First-principles data

RPBE//rev-vdW-DF2 run on SiCl₂F on the Si-terminated C49-TiSi₂(021) surface (a < c < b) (remark: the same calculation in rev-vdW-DF2 missed its lab check) finished: ΔEf [HF(g)/SiH₄(g)/HCl(g)/H₂(g) reference] = -2.65 eV
optB88-vdW//rev-vdW-DF2 run on CH₃CH(CH₂)NCHCNC(CH₂)CH₂ adsorbed on Ni-terminated δ-Ni₂Si(100) (axes b < a < c) (remark: the same calculation in rev-vdW-DF2 missed its lab check) finished: formation energy taking CH₄(g), NH₃(g) and H₂(g) as reference states = 8.38 eV
r2SCAN run on interstitial oxygen in amorphous indium zinc oxide (In:Zn = 1:3), at a site where it rests at charge 0 as a peroxide ion, with O bonded to Zn at 2.06 Å, Zn at 2.06 Å, In at 2.40 Å, and O bonded to Zn at 1.96 Å, Zn at 2.16 Å, Zn at 2.24 Å, Fermi level at the conduction band minimum, against ½O2 (remark: a learned potential made the glass; not checked against measurements, and a related check on crystals missed; a single hole may be bound too weakly; one site in one model; a lower form of another sort isn't counted; the holes would rather be in the valence band) finished: E_form, charge state -1 = 0.91 eV
r2SCAN+rVV10//rev-vdW-DF2 run on MoCpCl adsorbed on Mo(110) (remark: the same calculation in rev-vdW-DF2 missed its lab check) finished: formation energy w.r.t. Mo(s) + CH₄(g) + HCl(g) + H₂(g) = 2.91 eV